DFT results

- PtAu3In2 (C2/m, no. 12), neutral Au monovacancy (V_Au) (12-fold site), relative to the pure elements, supercell of 36 atoms: PET-MAD-S 1.6 (machine-learned potential) (remark: doubtful) formation enthalpy 0.32 eV
- chalcopyrite-ordered In0.5Ga0.5As (110) surface, film thickness 8.3 Å: r²SCAN+SOC (remark: doubtful: it includes the strain energy of another functional's geometry) surface formation energy 0.63 J/m²
- SrCuCo2F8 (Cmmm): DFT (PBEsol) net magnetization 0.58 μB per atom
- YNbSi (P4/nmm, no. 129), Sc dopant on a Nb site (Sc_Nb), 1 in every 8 substituted: GAM (remark: doubtful: it includes the strain energy of another functional's geometry) substitutional energy 0.80 eV
- Ti2Rh3Cu (P-3m1), (10-10) surface, 11.1 Å film: HISS (remark: doubtful: it includes the strain energy of another functional's geometry) surface formation energy 2.55 J/m²
- TaVGe (010) surface (Pnma, no. 62), film thickness 3.4 Å: r²SCAN+D3(BJ)-ATM computed band-gap energy 0.00 eV
- Co2HfSi2 (I4/mmm, no. 139), Na dopant on a Hf site (Na_Hf), 1 in every 5 substituted: hybrid DFT (HSE06) D(E) averaged from about 0.4 eV below to about 0.4 eV above EF 0.268 states/eV per atom
- CdZn2O3 (010) surface (Cc, no. 9), film thickness 5.0 Å: BEEF-vdW E_vac − E_VBM 5.60 eV